Q: What does ωB97M-V/C-PCM//B3LYP-D4 give for Si–Si bond cleavage in the SiGe cluster model SiF3-Si(SiH3)2GeH3 by HF2⁻ in aqueous solution (3 further explicit waters, etchant at 1 mol/L, associative path) (remark: this method missed its lab check)?
A: The complexation free energy at 25 °C (reactant complex minus separated reactants) is 21.6 kJ/mol, the relative Gibbs energy of intermediate 1 (adduct, 25 °C, separated reactants = 0) is -12.5 kJ/mol, the Gibbs free energy of TS2 (Si–F bond formation with H transfer) relative to the separated reactants at 25 °C is 6.0 kJ/mol, the free energy of intermediate 2 (an adduct) with respect to the isolated reactants at 25 °C is -2.6 kJ/mol, the Gibbs energy of the third transition state relative to the separated reactants, Si-Si breaks, 25 °C is 27.7 kJ/mol and the ΔG(INT3) vs. separated reactants (bond broken, new group on the center, 25 °C) is -1.9 kJ/mol.

Q: What does harmonic transition-state theory on rev-vdW-DF2 give for the decomposition of surface-bound O3 to surface-bound O2 and O on Rh(111) with 4.0 coadsorbed Cl atoms per nm² (1.01 nm² cell) (remark: this method missed its lab check on clean surfaces' barriers; a stray imaginary mode, so a lower structure may lie near; any barrier to entering the layer is left out; no saddle was found on the path)?
A: The log10(reaction probability per collision from the gas) at 300 °C, site blocking by the layer ignored is 0.0.

Q: What does PBEsol ΔSCF on r²SCAN geometries give for the Hf–N complex (Hf_{Al}–N_{O}) in α-Al2O3 (charge 0, atom: N with 3 Al at 1.84 to 1.94 Å and 1 Hf at 2.01 Å, part of the defect) (remark: such values missed their lab check)?
A: The N 1s core-level shift with respect to N_O in the -1 charge state is 0.91 eV.

Task: estimate the DFT-LDA result for HfO2:Gd (Pca2₁, 12.5% cation-site substitution, 3.12% of O sites vacant for charge balance) (clamped to the polar phase's (001) plane at -2% biaxial strain, in its own lowest orientation, one quasi-random Hf28Gd4O62 cell) (remark: not checked against measurements).
Answer: total energy difference with respect to the Pca2_1 ferroelectric film -24.4 meV per formula unit

Task: estimate the r2SCAN meta-GGA result for ZrO2 (polar orthorhombic, No. 29) doped with Ca and Ta on 6.25% and 12.5% of the cation sites respectively (stress-free, one quasi-random Zr26Ta4Ca2O64 cell) (remark: not checked against measurements).
Answer: lattice parameter a 5.285 angstrom, cell length b 5.063 angstrom and c-axis lattice constant 5.108 angstrom

Q: What does r2SCAN meta-GGA give for the F–Sr complex (F_{O}–Sr_{Hf}) in monoclinic HfO2 (P21/c) (in its lowest form at each charge) (remark: not checked against measurements)?
A: The P_min (q = -1, EF at VBM), lowest principal value of the elastic dipole tensor Pij (P > 0 for expansion) is 12.3 eV, the intermediate principal double-force moment of the defect (elastic dipole, positive = expansive), charge -1, Fermi level at the top of the valence band is 16.2 eV and the largest principal value of the elastic dipole tensor in charge state -1 with the Fermi level at the VBM (positive for lattice expansion) is 24.0 eV.

Q: What does LAK on r²SCAN geometries give for heavily hafnium-doped GaN (P63mc, 2.78% of the gallium replaced, 1.2×10²¹ dopant atoms/cm³) (periodic array of neutral dopants, at the undoped r2SCAN lattice, no spin-orbit coupling) (remark: the same calculation in HSE06 missed its lab check)?
A: The cc component of the optical mass tensor for undoped host bands rigidly filled to the same electron density is 0.427 m_e and the m*_opt ⊥ c (undoped host, rigid bands, same n) is 0.478 m_e.

Task: estimate the r²SCAN+rVV10 result for the band of the rock of CH3 bonded to Si (mixed with the antisymmetric Si-C stretch of CH3 bonded to Si; motion of the slab's own bonds; the 3rd highest in wavenumber of 3 such; 2 modes per cell) at the reacting site before the step O-SiMe3* + SiH(NMe2)3 → O-SiH(NMe2)2* + SiMe3(NMe2) (earlier: SiMe3(NMe2) binds at O-H and loses NMe2 as HNMe2) on (101) surface of α-cristobalite SiO2 with 4.9 Q³ silanols/nm² (1.6 nm² cell) (remark: such values missed their lab check in r2SCAN+rVV10; less sure, as it couples to atoms that were held).
Answer: intensity-weighted mean harmonic frequency 665 cm^-1 and harmonic frequency with H replaced by D 501 cm^-1

Q: What does HSE06 hybrid DFT give for the O–H complex (O_{P}–H_{i}) in GaP (charge +1, spin 1/2, about Cs symmetry, nucleus: Ga with 4 P at 2.35 to 2.36 Å, 3.73 Å from the atom with the most spin, mean of 2 alike) (remark: this charge is never the stable one)?
A: The Voronoi spin population of the atom is 0.019 electrons, the net s-electron spin within the atom's projector augmented-wave sphere is 0.004 electrons, the Np↑ − Np↓ in the atom's PAW sphere is 0.009 electrons and the Nd↑ − Nd↓ in the atom's PAW sphere is 0.004 electrons.

Task: estimate the PBEsol on HSE06 geometries result for As on Ge's site next to a vacancy of O in rutile GeO2 (P42/mnm) (charge 0, spin 1/2, about Cs symmetry, nucleus: O with 3 Ge at 1.85 to 1.94 Å, 1.94 Å from the atom with the most spin) (remark: this charge is never the stable one).
Answer: isotropic hyperfine interaction with the oxygen-17 nucleus -70.0 MHz, electron–nuclear dipolar coupling constant T for ¹⁷O (A∥ = A_iso + 2T) -8.86 MHz, ¹⁷O quadrupole coupling constant 7.62 MHz and Voronoi spin population of the atom 0.062 electrons

Task: estimate the G0W0@ωB97X-D3(BJ)//ωB97X-D3(BJ) result for gaseous Rh(C2H4)2 (name: bis(ethylene)rhodium) (remark: not checked against measurements).
Answer: ionization energy of occupied level 1, counted from the highest, degenerate levels grouped 6.9 eV, ionization energy of occupied level 2, counted from the highest, degenerate levels grouped 7.5 eV, ionization energy of occupied level 3, counted from the highest, degenerate levels grouped 7.7 eV, ionization energy of occupied level 4, counted from the highest, degenerate levels grouped 8.4 eV, ionization energy of occupied level 5, counted from the highest, degenerate levels grouped 8.7 eV and ionization energy of occupied level 6, counted from the highest, degenerate levels grouped 10.1 eV

Q: What does transition-state theory on HSE06-D3(BJ)//r²SCAN+rVV10 give for the etch step (*C)3CF + F(g) → (*C)2CF2 + *C• (F• breaking the C-C back bond) on F-terminated diamond(111) with one F per top C atom (0.88 nm² cell) (remark: this method missed its lab check on barriers; semilocal DFT tends to lower or remove radicals' barriers)?
A: The log10 of the reaction rate per free site (s⁻¹) from the gas at 1 Torr and 25 °C is -98.9, the log10 of the reaction rate per free site (s⁻¹) from the gas at 1 Torr and 250 °C is -54.7 and the log10 of the reaction rate per free site (s⁻¹) from the gas at 1 Torr and 600 °C is -31.2.